Simulation summary

Pd-In compound Pd2In3 [P-3m1], at the r2SCAN equilibrium geometry by r²SCAN + Boltzmann transport with a constant mean free path (remark: not checked against measurements) → three-axis average of the transverse orbital MR at a field-mean free path product of 100 T nm 1.0 %, three-axis average of the transverse orbital MR at a field-mean free path product of 1000 T nm 34 %, ordinary (orbital) longitudinal magnetoresistance averaged over three axes at a field–mean-free-path product of 100 T nm 0.51 %, ordinary (orbital) longitudinal magnetoresistance averaged over three axes at a field–mean-free-path product of 1000 T nm 11 %
InGaZnO4 in the amorphous state, In atom (neighbours O at 2.04, 2.14, 2.17 and 2.51 Å; H at 1.72 Å; nearest metal Zn at 3.09 Å; 1.72 Å from the defect) at an O vacancy holding one H (charge -1; as H on metal; the missing O was bonded to 2 In and 1 Zn; nearest metals In at 1.9 Å, Zn at 2.2 Å, In at 2.2 Å, Ga at 3.3 Å and Ga at 3.6 Å) by r²SCAN ΔSCF (remark: not checked against measurements; a learned potential made the glass; it may ionize in a larger cell; metals trap two of the electrons, and in HSE06 such forms are almost never as stable as charge +1; includes a lasting rearrangement of the glass; without the cell's charged background, about 0.2 eV higher per unit of positive charge) → ΔEB(In 3d) with respect to the pristine-film In average -0.35 eV
3C-silicon carbide [F-43m], beryllium atom occupying a silicon lattice site, N_defect = 1e20 cm^-3, charge state -2, free-carrier scattering omitted by r²SCAN + T-matrix and Boltzmann transport (remark: this method missed its lab check on dopants that give free carriers; the defect's scattering is probably a little low; the change in the bonds probably reaches beyond the atoms calculated) → lattice contribution to thermal conductivity at 300 K including boundary scattering with Lb = 20 nm 33.7 W m-1 K-1, lattice contribution to thermal conductivity at 300 K including boundary scattering with Lb = 100 nm 90.2 W m-1 K-1, lattice contribution to thermal conductivity at 300 K including boundary scattering with Lb = 1000 nm 204 W m-1 K-1
gas-phase reaction InH2(NEt2) → InH + HNEt2 by r²SCAN-D4//PBE0-D3(BJ) (remark: not checked against measurements) → Δ‡H at 298 K (one step) 168.6 kJ mol⁻¹
interstitial hydrogen in amorphous gallium zinc oxide (Ga:Zn = 1:5), mean over sites, EF = Ec, versus ½H2 by DD-PBE0 (remark: a learned potential made the glass; not checked against measurements) → formation energy at charge +1 -0.04 eV, ΔEf for q = -1, considering only hydridic H for q = -1 0.09 eV
V_O near the a-ZrO2/a-Al2O3 interface, 1.8 Å into the amorphous ZrO2 from interface 1, total charge +1, reaction: H in the O vacancy → the vacancy + H on a nearby anion by r2SCAN meta-GGA (remark: one path at one site in one model; an end point may not be fully relaxed; the products have a lower arrangement; only H's modes are counted; not checked against measurements) → zero-point energy contribution to the forward reaction barrier for hydrogen (¹H) -0.003 eV, zero-point energy contribution to the forward reaction barrier for deuterium -0.002 eV, zero-point shift of the backward barrier, protium -0.114 eV, zero-point energy correction to the reverse barrier for deuterium -0.081 eV, ZPE correction to ΔE_rxn with ordinary hydrogen (protium) 0.111 eV, ZPE correction to ΔE_rxn with D in place of H 0.078 eV
P63mc phase of GaN incorporating 1.2×10²¹ Si atoms per cm³ in place of 2.78% of its N atoms, neutral dopants on a regular lattice, r2SCAN cell of the dopant-free crystal, SOC off by TASK on r²SCAN geometries (remark: not checked against measurements; one dopant per cell can't show mixed charge states) → no. of free carriers per dopant (host conduction or valence band) 0.00
a-HfO2 slab with 6.7 surface OH per nm², reaction O-H* + HfI4 → O-HfI3* + HI at a full inhibitor layer of ethanol (bound by EtOH + OH* → C2H5O* + H2O; 5.9 per nm²), surface cell area 1.19 nm² by r²SCAN+rVV10 (remark: not checked against measurements; one patch of a glass that a learned potential made) → final-state energy with products adsorbed, relative to reactants at infinite separation 0.08 eV